crystal; symmetry; system; method; remark; result
Zr2NbAu; P4/mmm; neutral Nb vacancy, 32-atom cell; DFT-r2SCAN; -; density of states within about 0.4 eV of the Fermi energy 1.007 states/eV per atom
Hf₂VZn; P4/mmm, No. 123; neutral vanadium on the zinc site, 32-atom cell, from the pure elements; DFT-PBEsol; doubtful: the cells may be in different spin or electronic states, so their differences needn't come from the stated change; formation enthalpy 0.9 eV